First-principles data

Calculations on NaLiAl2S4 (space group P3m1) (2 + 2 superlattice) with SevenNet-l3i5 (machine-learned potential) yield a formation energy of -1.06 eV/atom. With revTPSS, we obtain for Ni4Co (space group I4/m) (remark: doubtful: it includes the strain energy of another functional's geometry) a formation energy of 0.00 eV/atom. Calculations on Na2Ag2TeSe (space group P4mm) (1 + 1 superlattice) with HSE06 yield a theoretical band gap of 1.02 eV. Calculations on NaAgCl2 (space group P4/nmm) (4 + 4 superlattice) with r2SCAN yield a hole mass (harmonic mean over directions) of 0.812 m_e. Calculations on a nanosheet of SnBiSbTe4 with rev-vdW-DF2 yield a formation energy of -0.16 eV/atom. Calculations on a sheet of PtS2 (two layers, parallel, S over Pt) with PBE+D3(BJ) yield an ionization potential of 5.86 eV. Calculations on a nanosheet of ZrSSe (two layers, turned 180°, Se over Zr) with r2SCAN (remark: doubtful) yield an electron affinity of 5.17 eV. With PBE, we obtain for LiAgTa2O6 (space group R32) (1 + 1 superlattice) an electron effective mass of 0.63 m_e. With LDA, we obtain for a nanosheet of WS2 (two layers, turned 180°, S over S) an electron affinity of 4.08 eV. With r2SCAN, we obtain for YScO3 (space group P3m1) (1 + 1 superlattice) an electron effective mass of 0.96 m_e. Calculations on TaAsP (space group Pmmn) (2 + 2 superlattice) with PET-OMAD-S (machine-learned potential) yield a volume of 15.3 Å³/atom. With PET-OMAD-S (machine-learned potential), we obtain for HfTiZr2N4 (space group P-6m2) (1 + 1 superlattice) a bulk modulus of 243 GPa.